{"formula": "amorphous 1:4:1 indium-gallium-zinc oxide", "case": "O atom (bonded to 3 In and 1 Ga at 1.83 to 2.48 Å), non-defective cell, melt-quench realization 4", "xc": "LAK on r²SCAN geometries", "remark": "such values missed their lab check; a learned potential made the glass", "electric quadrupole coupling constant C_Q of the O-17 nucleus [MHz]": -2.47}
{"formula": "amorphous 2:1:1 indium-gallium-zinc oxide", "case": "O atom (bonded to 1 In, 1 Ga and 1 Zn; to 1 In, 2 Ga and 1 Zn without the defect; 2.19 Å from the defect) at an O vacancy holding one H (charge +1; as H on metal; the missing O was bonded to 1 In and 2 Ga; nearest metals Ga at 1.7 Å, Ga at 2.2 Å, In at 2.3 Å, In at 3.0 Å and Zn at 3.4 Å)", "xc": "HSE06 on r²SCAN geometries", "remark": "such values missed their lab check; a learned potential made the glass", "electric quadrupole coupling constant C_Q of the O-17 nucleus [MHz]": 5.22}